PBEsol predicts that hcp cadmium (at 3 gigapascals) has a bulk resistivity at room temperature of 6.5 μΩ-cm. Experiment gives Cd (hcp, P63/mmc) at ambient pressure a resistivity of 7.3 μΩ cm. PBEsol predicts that cubic PbTiF<sub>6</sub> (#225) (uniaxially strained by +3% along [001]) has a mean atomic volume of 20.5 Å3/atom.